Relaxed structures from a DFT study of Sc on Hf's site in HfZrO4 (P-1)

They can include metastable forms and reference structures, such as a clean host or a free molecule. Learned potentials proposed many of the starting structures, and made any amorphous part.

A periodic cell (Hf11O48ScZr12, charge -1), relaxed in r2SCAN with forces of up to 0.15 eV/Å left:
72
Lattice="-6.0065 5.1987 -5.2178 -6.0416 -5.2094 -5.2139 -3.3502 0.0228 10.493" pbc="T T T"
O -8.524 -0.889 -6.996
Zr -10.253 0.232 -6.737
Hf -7.345 -2.404 -6.288
Hf -7.336 2.818 -6.295
O -9.057 1.746 -6.004
O -10.926 -1.279 -5.314
O -6.304 -3.944 -5.123
O -11.375 1.284 -5.068
O -6.254 1.285 -5.092
O -8.119 -1.751 -4.391
O -8.082 3.469 -4.397
Hf -9.835 -2.82 -4.118
Hf -9.8 2.389 -4.103
Zr -12.047 -0.219 -3.67
Zr -6.901 -0.246 -3.687
O -8.636 0.875 -3.402
O -10.464 -1.358 -2.7
O -5.351 -1.343 -2.683
O -5.31 3.84 -2.717
O -10.945 1.356 -2.457
O -5.824 1.362 -2.48
O -5.873 -3.88 -2.443
O -12.77 -0.876 -1.753
O -7.655 -0.888 -1.767
O -2.501 -0.872 -1.784
O -7.622 4.326 -1.77
Zr -9.366 0.226 -1.485
Zr -4.244 0.212 -1.511
Zr -14.498 0.254 -1.452
Hf -6.458 -2.393 -1.076
Hf -6.45 2.824 -1.069
O -8.197 -3.457 -0.778
O -8.169 1.743 -0.774
O -3.052 1.747 -0.801
O -10.036 -1.276 -0.082
O -4.891 -1.279 -0.085
O -5.369 1.276 0.134
O -10.487 1.285 0.162
O -7.22 -1.738 0.835
O -7.197 3.465 0.836
O -12.348 -1.746 0.855
Hf -8.947 -2.807 1.121
Hf -8.924 2.396 1.127
Zr -6.027 -0.223 1.547
Zr -0.866 -0.19 1.523
Zr -11.18 -0.206 1.577
O -7.775 -4.324 1.819
O -7.755 0.883 1.826
O -2.629 0.876 1.803
O -12.888 0.863 1.862
O -4.441 -1.352 2.524
O -9.567 -1.345 2.537
O -9.555 3.854 2.542
O -10.073 -3.825 2.766
O -10.06 1.372 2.783
O -4.933 1.365 2.752
O -6.749 -0.862 3.464
Zr -3.34 0.229 3.727
Zr -8.487 0.232 3.755
Hf -5.591 -2.377 4.189
Hf -5.563 2.826 4.167
O -7.283 -3.461 4.432
O -7.284 1.751 4.46
O -3.976 -1.267 5.137
O -9.17 -1.231 5.149
O -9.106 3.943 5.163
O -4.475 1.287 5.366
O -6.293 -1.717 6.059
Sc -8.03 -2.787 6.353
Hf -8.034 2.404 6.364
Zr -5.134 -0.219 6.776
O -6.869 0.889 7.064

A periodic cell (Hf11O48ScZr12, charge +1), relaxed in r2SCAN with forces of up to 0.35 eV/Å left:
72
Lattice="-6.0065 5.1987 -5.2178 -6.0416 -5.2094 -5.2139 -3.3502 0.0228 10.493" pbc="T T T"
O -8.6 -0.78 -7.138
Zr -10.342 0.155 -6.588
Hf -7.407 -2.369 -6.33
Hf -7.382 2.792 -6.292
O -9.107 1.728 -6.052
O -10.955 -1.281 -5.261
O -6.302 -3.9 -5.166
O -6.265 1.288 -5.103
O -11.398 1.279 -5.014
O -8.172 -1.667 -4.474
O -8.109 3.491 -4.414
Hf -9.833 -2.816 -4.094
Sc -4.811 -2.642 -4.115
Hf -9.818 2.41 -4.096
Zr -6.941 -0.203 -3.695
Zr -12.072 -0.213 -3.586
O -8.644 0.913 -3.391
O -10.492 -1.35 -2.677
O -5.387 -1.291 -2.673
O -5.271 3.878 -2.704
O -5.694 -3.863 -2.46
O -5.835 1.387 -2.479
O -10.937 1.377 -2.418
O -7.697 -0.942 -1.812
O -2.519 -0.872 -1.783
O -7.606 4.316 -1.812
O -12.841 -0.955 -1.748
Zr -9.35 0.23 -1.486
Zr -4.252 0.231 -1.497
Zr -14.596 0.168 -1.44
Hf -6.455 -2.373 -1.056
Hf -6.467 2.818 -1.057
O -3.075 1.782 -0.804
O -8.113 -3.535 -0.691
O -8.136 1.722 -0.74
O -13.055 1.409 -0.44
O -10.02 -1.285 -0.082
O -4.903 -1.279 -0.077
O -10.43 1.286 0.164
O -5.363 1.286 0.161
O -7.25 -1.679 0.793
O -7.245 3.548 0.82
O -12.316 -1.785 0.863
O -12.983 0.862 0.955
Hf -8.924 -2.823 1.145
Hf -8.899 2.397 1.151
Zr -11.093 -0.247 1.478
Zr -0.852 -0.194 1.513
Zr -6.029 -0.229 1.564
O -2.554 0.954 1.843
O -7.724 0.917 1.881
O -7.689 -4.163 2.061
O -9.593 -1.351 2.528
O -4.426 -1.332 2.539
O -9.563 3.869 2.563
O -10.1 -3.837 2.769
O -4.906 1.348 2.77
O -10.086 1.36 2.762
O -6.81 -0.995 3.446
Zr -3.307 0.245 3.734
Zr -8.49 0.239 3.758
Hf -5.495 -2.335 4.214
Hf -5.572 2.797 4.176
O -7.262 1.689 4.499
O -3.98 -1.271 5.142
O -9.194 -1.237 5.136
O -9.136 3.915 5.185
O -4.435 1.28 5.376
O -6.331 -1.698 6.043
Hf -8.032 2.404 6.376
Zr -5.169 -0.204 6.786
O -6.881 0.894 7.089

A periodic cell (Hf11O48ScZr12, charge +3), relaxed in r2SCAN with forces of up to 0.51 eV/Å left:
72
Lattice="-6.0065 5.1987 -5.2178 -6.0416 -5.2094 -5.2139 -3.3502 0.0228 10.493" pbc="T T T"
O -8.601 -0.816 -7.122
Zr -10.344 0.172 -6.632
Hf -7.42 -2.365 -6.324
Hf -7.32 2.789 -6.306
O -9.056 1.699 -6.032
O -10.956 -1.279 -5.29
O -6.39 -3.933 -5.159
O -11.4 1.278 -5.075
O -6.24 1.308 -5.106
O -8.17 -1.696 -4.456
O -8.12 3.486 -4.441
Sc -4.967 -2.759 -4.176
Hf -9.851 -2.825 -4.108
Hf -9.832 2.41 -4.132
Zr -12.074 -0.223 -3.654
Zr -6.924 -0.193 -3.71
O -8.64 0.917 -3.414
O -10.483 -1.363 -2.694
O -5.395 -1.327 -2.704
O -5.298 3.876 -2.704
O -5.763 -3.901 -2.503
O -10.963 1.347 -2.486
O -5.814 1.378 -2.502
O -7.677 -0.914 -1.8
O -2.519 -0.882 -1.79
O -7.664 4.287 -1.791
O -12.785 -0.867 -1.738
Zr -9.358 0.204 -1.513
Zr -4.284 0.198 -1.524
Zr -14.515 0.233 -1.436
Hf -6.455 -2.391 -1.088
Hf -6.465 2.799 -1.073
O -8.158 -3.504 -0.779
O -8.166 1.728 -0.769
O -3.089 1.764 -0.85
O -9.998 -1.287 -0.077
O -4.899 -1.282 -0.104
O -10.453 1.252 0.107
O -5.378 1.274 0.138
O -7.211 -1.72 0.816
O -12.37 -1.623 0.848
O -7.246 3.493 0.822
Hf -8.908 -2.804 1.101
Hf -8.931 2.399 1.137
Zr -11.02 -0.226 1.528
Zr -0.9 -0.213 1.516
Zr -6.015 -0.21 1.557
O -12.52 1.521 1.733
O -7.738 0.882 1.84
O -2.622 0.901 1.821
O -7.775 -4.301 1.861
O -9.57 -1.358 2.536
O -4.446 -1.366 2.529
O -9.538 3.865 2.571
O -10.112 -3.844 2.745
O -10.024 1.357 2.766
O -4.937 1.351 2.761
O -6.741 -0.905 3.574
Zr -3.379 0.214 3.734
Zr -8.452 0.246 3.776
Hf -5.555 -2.484 4.122
Hf -5.545 2.831 4.167
O -7.303 -3.466 4.507
O -7.261 1.775 4.468
O -9.209 -1.224 5.137
O -4.177 -1.269 5.199
O -9.116 3.942 5.185
O -4.453 1.315 5.367
Hf -8.023 2.432 6.363
O -6.183 -2.355 6.51
Zr -5.056 -0.108 6.859
O -6.879 0.808 6.985

A periodic cell (Hf11O48ScZr12, charge +2, atomic moments summing to 0.9 μB), relaxed in r2SCAN with forces of up to 0.35 eV/Å left:
72
Lattice="-6.0065 5.1987 -5.2178 -6.0416 -5.2094 -5.2139 -3.3502 0.0228 10.493" pbc="T T T"
O -8.588 -0.803 -7.129
Zr -10.338 0.164 -6.626
Hf -7.444 -2.358 -6.328
Hf -7.318 2.797 -6.303
O -9.063 1.714 -6.064
O -10.963 -1.282 -5.299
O -6.415 -3.941 -5.163
O -11.392 1.272 -5.078
O -6.237 1.316 -5.1
O -8.166 -1.708 -4.464
O -8.099 3.46 -4.443
Sc -5.024 -2.756 -4.189
Hf -9.816 2.404 -4.152
Hf -9.848 -2.832 -4.12
Zr -12.079 -0.232 -3.66
Zr -6.944 -0.184 -3.712
O -8.664 0.892 -3.42
O -10.479 -1.369 -2.706
O -5.409 -1.326 -2.711
O -5.289 3.88 -2.718
O -5.764 -3.907 -2.502
O -10.966 1.35 -2.492
O -5.811 1.38 -2.496
O -7.668 -0.892 -1.793
O -2.507 -0.874 -1.816
O -7.655 4.302 -1.795
O -12.749 -0.835 -1.736
Zr -9.352 0.207 -1.511
Zr -4.278 0.197 -1.533
Zr -14.484 0.244 -1.427
Hf -6.461 -2.384 -1.085
Hf -6.488 2.802 -1.07
O -3.111 1.78 -0.883
O -8.156 -3.497 -0.781
O -8.198 1.752 -0.775
O -9.984 -1.291 -0.078
O -4.892 -1.278 -0.113
O -10.48 1.242 0.118
O -5.381 1.269 0.137
O -7.185 -1.739 0.831
O -7.245 3.48 0.828
O -12.352 -1.633 0.86
Hf -8.882 -2.814 1.089
Hf -8.924 2.388 1.136
Zr -10.987 -0.261 1.542
Zr -0.919 -0.231 1.514
Zr -6.015 -0.208 1.553
O -7.747 0.861 1.843
O -2.64 0.887 1.815
O -12.529 1.542 1.825
O -7.778 -4.312 1.871
O -9.554 -1.363 2.531
O -4.44 -1.37 2.514
O -9.527 3.869 2.567
O -10.105 -3.835 2.745
O -10.014 1.352 2.776
O -4.938 1.35 2.766
O -6.72 -0.888 3.587
Zr -3.368 0.22 3.732
Zr -8.428 0.26 3.788
Hf -5.562 -2.484 4.094
Hf -5.549 2.844 4.163
O -7.303 -3.441 4.545
O -7.276 1.814 4.454
O -9.221 -1.213 5.134
O -4.22 -1.285 5.206
O -9.104 3.953 5.181
O -4.443 1.313 5.366
Hf -8.013 2.433 6.356
O -6.215 -2.396 6.615
Zr -5.038 -0.081 6.862
O -6.897 0.764 6.948

A periodic cell (Hf23O96ScZr24, charge -1), relaxed in r2SCAN:
144
Lattice="4.2063 -10.4216 -5.2528 -4.2767 -10.3946 5.2606 -6.9153 -0.0147 -10.4522" pbc="T T T"
Zr -3.581 -10.625 -14.181
O -2.543 -9.105 -12.932
O -4.332 -11.307 -12.255
O -4.328 -6.108 -12.256
Zr -0.922 -10.193 -12.01
Hf -3.158 -12.81 -11.554
Hf -3.129 -7.614 -11.565
O -4.877 -13.887 -11.259
O -4.867 -8.68 -11.263
O -6.77 -16.87 -10.573
O -6.718 -11.695 -10.56
O -1.588 -11.705 -10.582
O -6.705 -6.496 -10.564
O -6.671 -1.298 -10.562
O -2.041 -9.14 -10.341
O -3.886 -17.353 -9.662
O -3.904 -12.158 -9.649
O -3.887 -6.958 -9.648
Sc -5.63 -18.427 -9.37
Hf -5.626 -13.232 -9.357
Hf -5.608 -8.029 -9.363
Hf -0.473 -8.036 -9.381
Hf -5.593 -2.829 -9.363
Zr -7.848 -15.859 -8.917
Zr -2.733 -15.857 -8.95
Zr -7.846 -10.636 -8.918
Zr -2.707 -10.642 -8.943
Zr -7.829 -5.436 -8.923
Zr -2.692 -5.445 -8.943
O -4.462 -14.745 -8.654
O 0.693 -9.553 -8.677
O -4.437 -9.543 -8.659
O -4.424 -4.347 -8.661
O -1.125 -11.775 -7.967
O -6.243 -6.565 -7.952
O -1.105 -6.574 -7.963
O -6.304 -16.957 -7.91
O -6.256 -11.769 -7.946
O -6.225 -1.375 -7.948
O -6.766 -14.255 -7.709
O -1.626 -14.258 -7.726
O -6.738 -9.063 -7.714
O -1.612 -9.062 -7.728
O -6.731 -3.858 -7.713
O -3.445 -16.491 -7.016
O -8.564 -11.295 -7.003
O -3.428 -11.29 -7.019
O 1.702 -11.293 -7.04
O -8.551 -6.077 -7.008
O -3.409 -6.088 -7.02
Zr -0.027 -10.193 -6.754
Zr -5.189 -15.408 -6.739
Zr -5.163 -10.192 -6.736
Zr -5.145 -4.991 -6.738
Hf -2.283 -18.006 -6.315
Hf -7.397 -12.801 -6.295
Hf -2.266 -12.805 -6.314
Hf -7.396 -7.597 -6.283
Hf -2.243 -7.601 -6.313
O 1.154 -8.671 -6.051
O -3.998 -19.078 -6.017
O -9.118 -13.876 -6.005
O -3.986 -13.876 -6.027
O -9.086 -8.683 -6.043
O -3.96 -8.676 -6.028
O -3.946 -3.473 -6.029
O -5.838 -16.897 -5.311
O -0.711 -16.896 -5.347
O -5.828 -11.693 -5.331
O -0.694 -11.693 -5.345
O -5.779 -6.484 -5.333
O -0.677 -6.487 -5.347
O -6.308 -14.343 -5.093
O -1.17 -14.338 -5.112
O -6.278 -9.134 -5.096
O -1.16 -9.138 -5.113
O -6.27 -3.927 -5.102
O -1.134 -3.934 -5.115
O -3.029 -17.356 -4.41
O -8.142 -12.166 -4.39
O -3.016 -12.153 -4.411
O 2.122 -12.15 -4.435
O -2.993 -6.95 -4.413
O 2.123 -6.952 -4.431
O -2.976 -1.75 -4.413
Hf -4.742 -13.225 -4.129
Hf 0.407 -13.225 -4.146
Hf -4.719 -8.02 -4.129
Hf 0.415 -8.026 -4.147
Hf -4.704 -2.816 -4.132
Zr -1.835 -15.838 -3.701
Zr -6.974 -10.622 -3.679
Zr -1.82 -10.635 -3.703
Zr -1.803 -5.429 -3.706
O -3.567 -14.737 -3.42
O 1.564 -14.742 -3.443
O -8.681 -9.562 -3.386
O -3.55 -9.536 -3.424
O 1.573 -9.543 -3.443
O -3.534 -4.331 -3.425
O -0.25 -16.971 -2.736
O -5.364 -11.767 -2.707
O -0.237 -11.769 -2.731
O -5.346 -6.559 -2.712
O -0.225 -6.565 -2.731
O -0.76 -19.457 -2.507
O -5.872 -14.254 -2.473
O -0.741 -14.255 -2.491
O -0.727 -9.054 -2.494
O -5.852 -9.045 -2.475
O -0.708 -3.848 -2.497
O -2.559 -16.483 -1.783
O -7.667 -11.286 -1.752
O -2.541 -11.281 -1.783
O -2.525 -6.074 -1.784
Zr -4.283 -15.386 -1.498
Zr 0.838 -15.391 -1.511
Zr -4.275 -10.184 -1.503
Zr 0.866 -10.186 -1.52
Zr -4.256 -4.974 -1.502
Zr 0.88 -4.983 -1.525
Hf -1.375 -18.005 -1.064
Hf -6.502 -12.792 -1.057
Hf -1.369 -12.794 -1.075
Hf -1.357 -7.592 -1.081
Hf -1.332 -2.381 -1.077
O -3.093 -13.864 -0.79
O -3.08 -8.662 -0.799
O -3.057 -3.456 -0.796
O -4.932 -11.68 -0.089
O -0.338 -19.55 0.094
O -0.281 -14.313 0.129
O -5.398 -9.125 0.136
O -0.269 -9.122 0.122
O -0.248 -3.923 0.119
O -2.124 -12.143 0.823
O -2.108 -6.941 0.818
Hf -3.841 -13.218 1.117
Hf -3.83 -8.014 1.106
Zr -6.056 -10.623 1.553
O -2.678 -14.728 1.819
O -2.665 -9.53 1.802
O -4.479 -11.757 2.528
Zr -3.378 -10.154 3.751

A periodic cell (Hf23O96ScZr24, charge +1), relaxed in r2SCAN with forces of up to 0.15 eV/Å left:
144
Lattice="4.2063 -10.4216 -5.2528 -4.2767 -10.3946 5.2606 -6.9153 -0.0147 -10.4522" pbc="T T T"
Zr -3.567 -10.629 -14.196
O -2.359 -9.091 -12.967
O -4.294 -11.295 -12.268
O -4.347 -6.112 -12.265
Zr -0.999 -10.271 -11.886
Hf -3.181 -12.834 -11.552
Hf -3.133 -7.596 -11.561
O -4.873 -13.916 -11.255
O -4.835 -8.695 -11.258
O -6.771 -16.879 -10.582
O -6.717 -11.696 -10.557
O -1.61 -11.714 -10.553
O -6.705 -6.506 -10.557
O -6.693 -1.329 -10.561
O -2.061 -9.156 -10.322
O -3.905 -17.339 -9.681
O -3.918 -12.165 -9.652
O -3.885 -6.952 -9.663
Hf -5.641 -13.227 -9.357
Hf -5.605 -8.025 -9.367
Hf -0.485 -8.026 -9.392
Hf -5.585 -2.84 -9.367
Sc -5.744 -18.263 -9.348
Zr -7.895 -15.822 -8.922
Zr -2.743 -15.846 -8.934
Zr -2.727 -10.652 -8.914
Zr -7.847 -10.628 -8.893
Zr -7.833 -5.454 -8.924
Zr -2.687 -5.44 -8.948
O -4.439 -9.538 -8.652
O 0.678 -9.548 -8.699
O -4.424 -4.349 -8.66
O -4.466 -14.738 -8.646
O -1.126 -11.786 -7.963
O -1.103 -6.572 -7.975
O -6.187 -1.352 -7.952
O -6.338 -16.912 -7.906
O -6.272 -11.752 -7.944
O -6.231 -6.551 -7.938
O -1.625 -14.273 -7.723
O -6.775 -14.247 -7.72
O -1.609 -9.064 -7.728
O -6.73 -9.038 -7.692
O -6.735 -3.855 -7.711
O 1.689 -11.313 -7.066
O -3.46 -16.497 -7.025
O -8.615 -11.355 -7.026
O -3.425 -11.299 -7.013
O -8.605 -6.213 -7.023
O -3.398 -6.072 -7.02
Zr -0.034 -10.2 -6.757
Zr -5.188 -15.394 -6.737
Zr -5.137 -10.179 -6.745
Zr -5.123 -4.972 -6.747
Hf -2.298 -18.021 -6.334
Hf -7.412 -12.82 -6.305
Hf -2.252 -12.818 -6.307
Hf -2.227 -7.595 -6.321
Hf -7.283 -7.55 -6.266
O -4.041 -19.095 -6.101
O 1.159 -8.686 -6.053
O -3.967 -3.424 -6.058
O -9.121 -13.896 -5.996
O -3.976 -13.882 -6.024
O -3.939 -8.665 -6.034
O -8.841 -9.002 -5.703
O -0.719 -16.911 -5.353
O -0.665 -6.474 -5.351
O -5.844 -16.904 -5.323
O -5.814 -11.694 -5.339
O -0.686 -11.697 -5.342
O -5.774 -6.482 -5.337
O -6.296 -14.347 -5.103
O -1.169 -14.345 -5.108
O -6.213 -9.13 -5.105
O -1.15 -9.133 -5.111
O -6.263 -3.927 -5.096
O -1.164 -3.901 -5.139
O 2.126 -6.942 -4.455
O -3.025 -1.695 -4.484
O -3.041 -17.374 -4.436
O -8.108 -12.199 -4.395
O -3.012 -12.152 -4.415
O 2.12 -12.138 -4.433
O -2.981 -6.936 -4.424
O -8.767 -9.567 -4.324
Hf -4.717 -13.245 -4.136
Hf 0.404 -13.232 -4.137
Hf -4.68 -8.013 -4.121
Hf 0.419 -8.026 -4.145
Hf -4.7 -2.831 -4.117
Zr -6.873 -10.663 -3.782
Zr -1.844 -15.851 -3.715
Zr -1.809 -10.638 -3.706
Zr -1.792 -5.42 -3.716
O -3.569 -14.748 -3.425
O 1.581 -14.738 -3.418
O -3.535 -9.521 -3.41
O 1.626 -9.512 -3.432
O -3.525 -4.319 -3.428
O -0.265 -16.978 -2.739
O -5.371 -11.763 -2.733
O -0.225 -11.767 -2.727
O -5.355 -6.568 -2.715
O -0.222 -6.562 -2.734
O -0.774 -19.477 -2.521
O -0.74 -14.26 -2.494
O -5.878 -14.24 -2.483
O -5.877 -9.065 -2.503
O -0.703 -9.061 -2.492
O -0.719 -3.838 -2.506
O -7.732 -11.187 -1.903
O -2.575 -16.487 -1.8
O -2.55 -11.293 -1.806
O -2.535 -6.097 -1.807
Zr -4.293 -15.373 -1.499
Zr 0.827 -15.394 -1.524
Zr -4.266 -10.18 -1.508
Zr 0.879 -10.188 -1.517
Zr -4.257 -4.993 -1.501
Zr 0.86 -4.986 -1.519
Hf -1.409 -18.006 -1.089
Hf -6.535 -12.753 -1.102
Hf -1.37 -12.781 -1.079
Hf -1.353 -7.594 -1.082
Hf -1.362 -2.404 -1.076
O -3.087 -13.867 -0.784
O -3.059 -3.477 -0.779
O -3.046 -8.716 -0.745
O -4.963 -11.671 -0.113
O -0.3 -19.531 0.05
O -0.293 -14.313 0.123
O -5.399 -9.119 0.123
O -0.253 -9.125 0.131
O -0.255 -3.938 0.121
O -2.165 -12.072 0.796
O -2.131 -6.907 0.783
Hf -3.857 -13.206 1.089
Hf -3.827 -8.008 1.113
Zr -6.082 -10.61 1.531
O -2.69 -14.697 1.823
O -2.579 -9.383 1.997
O -4.478 -11.74 2.518
Zr -3.456 -10.247 3.733

A periodic cell (Hf23O96ScZr24, charge +2, atomic moments summing to 0.9 μB), relaxed in r2SCAN with forces of up to 0.16 eV/Å left:
144
Lattice="4.2063 -10.4216 -5.2528 -4.2767 -10.3946 5.2606 -6.9153 -0.0147 -10.4522" pbc="T T T"
Zr -3.621 -10.662 -14.174
O -2.428 -9.127 -12.968
O -4.31 -11.296 -12.236
O -4.339 -6.087 -12.243
Zr -0.983 -10.244 -11.886
Hf -3.145 -7.597 -11.559
Hf -3.18 -12.823 -11.535
O -4.89 -13.871 -11.266
O -4.847 -8.686 -11.271
O -6.794 -16.877 -10.567
O -6.712 -11.714 -10.552
O -1.599 -11.684 -10.551
O -6.68 -1.288 -10.557
O -6.698 -6.49 -10.549
O -2.055 -9.141 -10.327
O -3.889 -6.947 -9.661
O -3.888 -12.206 -9.606
Sc -5.948 -18.386 -9.398
Hf -5.634 -13.243 -9.362
Hf -5.596 -8.028 -9.388
Hf -0.485 -8.02 -9.368
Hf -5.586 -2.801 -9.359
Zr -7.908 -15.818 -8.914
Zr -7.857 -10.653 -8.936
Zr -2.715 -10.645 -8.908
Zr -7.822 -5.426 -8.902
Zr -2.71 -5.428 -8.934
Zr -2.632 -15.729 -8.838
O -4.495 -14.899 -8.749
O -4.439 -9.55 -8.658
O 0.682 -9.538 -8.677
O -4.427 -4.307 -8.63
O -1.137 -6.567 -7.96
O -6.356 -16.954 -7.918
O -6.259 -11.765 -7.943
O -1.128 -11.801 -7.946
O -6.239 -6.579 -7.936
O -6.192 -1.341 -7.935
O -1.642 -14.291 -7.723
O -6.748 -14.243 -7.717
O -6.743 -9.065 -7.745
O -1.623 -9.064 -7.72
O -6.736 -3.847 -7.689
O -3.458 -16.514 -7.029
O -8.571 -11.282 -7.017
O -3.416 -11.28 -6.991
O 1.69 -11.298 -7.047
O -3.452 -6.081 -7.01
O -8.538 -6.112 -6.892
Zr -5.139 -10.205 -6.751
Zr -5.224 -15.424 -6.743
Zr -0.037 -10.193 -6.747
Zr -5.165 -4.981 -6.725
Hf -7.366 -7.698 -6.384
Hf -2.263 -18.028 -6.295
Hf -7.402 -12.781 -6.301
Hf -2.257 -12.803 -6.284
Hf -2.255 -7.592 -6.31
O -3.981 -13.906 -6.061
O -4.004 -19.107 -6.034
O -9.101 -13.858 -5.975
O 1.13 -8.664 -6.05
O -3.995 -8.638 -6.034
O -3.96 -3.442 -6.04
O -9.096 -8.666 -5.932
O -5.845 -16.896 -5.323
O -0.708 -16.896 -5.329
O -5.793 -11.716 -5.327
O -0.689 -11.691 -5.328
O -6.042 -6.492 -5.252
O -0.695 -6.473 -5.335
O -6.319 -14.336 -5.097
O -1.167 -14.339 -5.112
O -6.271 -9.17 -5.133
O -1.177 -9.127 -5.107
O -6.238 -3.9 -5.074
O -1.168 -3.901 -5.121
O -3.002 -1.687 -4.468
O -3.04 -17.357 -4.426
O -3.014 -12.168 -4.415
O 2.12 -12.165 -4.419
O -8.178 -12.01 -4.416
O 2.12 -6.952 -4.43
O -3.033 -6.914 -4.416
Hf -4.718 -13.267 -4.144
Hf 0.4 -13.233 -4.127
Hf -4.71 -8.019 -4.118
Hf 0.402 -8.021 -4.136
Hf -4.663 -2.797 -4.124
O -8.014 -7.653 -3.828
Zr -1.835 -15.838 -3.698
Zr -6.799 -10.672 -3.709
Zr -1.811 -10.634 -3.704
Zr -1.796 -5.415 -3.702
O -3.575 -14.756 -3.424
O 1.571 -14.757 -3.415
O -3.552 -9.536 -3.432
O 1.58 -9.536 -3.432
O -8.327 -8.921 -3.427
O -3.534 -4.31 -3.403
O -0.259 -16.964 -2.72
O -5.35 -11.776 -2.72
O -0.228 -11.769 -2.72
O -5.326 -6.556 -2.682
O -0.221 -6.554 -2.722
O -0.761 -19.449 -2.504
O -0.745 -14.261 -2.493
O -5.882 -14.24 -2.477
O -5.817 -9.061 -2.474
O -0.725 -9.051 -2.492
O -0.721 -3.835 -2.49
O -7.716 -11.211 -1.868
O -2.587 -16.485 -1.792
O -2.532 -11.28 -1.788
O -2.51 -6.074 -1.772
Zr -4.305 -15.375 -1.491
Zr 0.835 -15.394 -1.505
Zr -4.232 -10.167 -1.479
Zr 0.856 -10.192 -1.516
Zr -4.21 -4.99 -1.465
Zr 0.869 -4.965 -1.502
Hf -1.435 -17.995 -1.092
Hf -6.523 -12.767 -1.074
Hf -1.375 -12.803 -1.078
Hf -1.338 -7.59 -1.069
Hf -1.337 -2.375 -1.076
O -3.103 -13.869 -0.786
O -3.061 -8.655 -0.776
O -3.048 -3.459 -0.772
O -4.951 -11.663 -0.1
O -0.404 -19.567 0.088
O -0.291 -14.322 0.125
O -5.39 -9.107 0.143
O -0.255 -9.131 0.112
O -0.238 -3.916 0.143
O -2.144 -12.129 0.808
O -2.091 -6.931 0.85
Hf -3.864 -13.198 1.109
Hf -3.82 -7.997 1.125
Zr -6.058 -10.595 1.558
O -2.695 -14.697 1.838
O -2.645 -9.499 1.839
O -4.479 -11.736 2.528
Zr -3.386 -10.155 3.744

A periodic cell (Hf11O48ScZr12, charge +1), relaxed in r2SCAN with forces of up to 0.20 eV/Å left:
72
Lattice="-6.0065 5.1987 -5.2178 -6.0416 -5.2094 -5.2139 -3.3502 0.0228 10.493" pbc="T T T"
O -8.583 -0.79 -7.105
Zr -10.321 0.204 -6.632
Hf -7.421 -2.359 -6.326
Hf -7.351 2.794 -6.298
O -9.077 1.723 -6
O -10.949 -1.263 -5.295
O -6.392 -3.938 -5.15
O -11.406 1.28 -5.063
O -6.249 1.302 -5.097
O -8.157 -1.707 -4.451
O -8.097 3.457 -4.405
Sc -4.925 -2.77 -4.192
Hf -9.844 -2.826 -4.114
Hf -9.816 2.398 -4.112
Zr -6.925 -0.204 -3.699
Zr -12.081 -0.228 -3.65
O -8.651 0.888 -3.4
O -10.477 -1.37 -2.694
O -5.384 -1.335 -2.704
O -5.29 3.879 -2.711
O -5.758 -3.894 -2.497
O -10.971 1.345 -2.472
O -5.809 1.382 -2.494
O -7.655 -0.895 -1.78
O -2.493 -0.846 -1.768
O -7.64 4.322 -1.771
O -12.766 -0.847 -1.727
Zr -9.347 0.211 -1.508
Zr -4.261 0.197 -1.519
Zr -14.518 0.232 -1.446
Hf -6.459 -2.39 -1.079
Hf -6.467 2.813 -1.07
O -3.106 1.795 -0.864
O -8.179 -3.475 -0.787
O -8.171 1.752 -0.778
O -10.005 -1.292 -0.077
O -4.895 -1.28 -0.099
O -10.435 1.233 0.104
O -5.373 1.272 0.144
O -7.199 -1.743 0.839
O -7.219 3.458 0.84
O -12.362 -1.653 0.866
Hf -8.915 -2.815 1.102
Hf -8.921 2.39 1.131
Zr -11.046 -0.214 1.533
Zr -0.908 -0.22 1.52
Zr -6.016 -0.217 1.567
O -12.525 1.499 1.703
O -7.811 -4.351 1.824
O -7.748 0.863 1.837
O -2.637 0.889 1.81
O -9.576 -1.359 2.535
O -4.439 -1.363 2.533
O -9.541 3.85 2.566
O -10.124 -3.843 2.743
O -10.023 1.361 2.774
O -4.939 1.358 2.764
O -6.719 -0.865 3.576
Zr -3.373 0.219 3.738
Zr -8.449 0.254 3.776
Hf -5.602 -2.487 4.148
Hf -5.556 2.837 4.169
O -7.37 -3.422 4.412
O -7.282 1.797 4.465
O -9.204 -1.218 5.138
O -4.158 -1.267 5.197
O -9.118 3.94 5.182
O -4.465 1.304 5.37
O -6.147 -2.358 6.356
Hf -8.028 2.427 6.362
Zr -5.073 -0.145 6.862
O -6.898 0.775 6.968
